Q: What does ωB97M-V/SMD//B3LYP-D4 give for the first transition state in the aqueous cleavage of the Si-O bond of Si(OH)2-O in the ring Si(OH)2O(SiH2O) (a cluster model of strained SiO2) by H2PO4⁻ (3 further explicit waters, etchant at 1 mol/L, associative path; at this point: Si-O forms)?
A: The Wiberg bond index of the Si–O bond to the leaving group is 0.65, the central Si atomic charge (IAO) is 1.91 e, the leaving-oxygen IAO charge is -1.05 e and the Si-O WBO (bond being formed) is 0.09.